First-principles data

rev-vdW-DF2 run on Re4SeTe7 (P3m1) finished: DOS near E_F (about ±0.4 eV) = 0.799 states/eV per atom, electron spin polarization in an energy window around E_F = 6.41 %, highest spin moment of any atom = 0.349 μB
GW (G0W0@PBEsol) run on AlBN2 (P3m1, No. 156), -1.5% biaxial strain parallel to (0001) finished: calculated direct band gap = 6.736 eV
WC run on Pd5RuGe3 (Amm2, No. 38) finished: cell volume per atom = 15 Å3/atom
PET-OMat-S (machine-learned potential) run on HfNb7C2N6 (Pmm2, No. 25), -1.2% biaxial strain parallel to (100) finished: total energy per atom referenced to zero strain = 6.946 meV atom⁻¹, average in-plane stress (σ_xx + σ_yy)/2 (tensile > 0) = -8.476 GPa